Crystal, Symmetry, Case, Theory, Result
monoclinic NaTiO5As, No. 14, at a temperature of 300 K, r2SCAN meta-GGA, frequency below which heat is carried in 100 nm grains (50%) 76 cm-1; frequency below which heat is carried in 100 nm grains (90%) 478 cm-1
orthorhombic Ti5CN4, No. 71, -, r2SCAN meta-GGA, resistivity at 300 K 18.0 μΩ cm